amorphous InGaZnO4 (cooled at 270 K/ps), In atom (bonded to 5 O; 3.97 Å from the defect) at interstitial H (charge -1; as H on metal; nearest metals Zn at 1.6 Å, In at 2.1 Å, Ga at 2.3 Å, Ga at 2.9 Å and Ga at 3.0 Å) by r2SCAN (remark: not checked against measurements; a learned potential made the glass; usually not the lowest form at this charge; without the cell's charged background, about 0.2 eV higher per unit of positive charge; with the core hole its sign may differ) → In 1s binding energy shift in the initial-state approximation, relative to the In mean in the pristine film 0.15 eV, initial-state In 1s core-level binding energy shift relative to the same atom in the defect-free structure 0.09 eV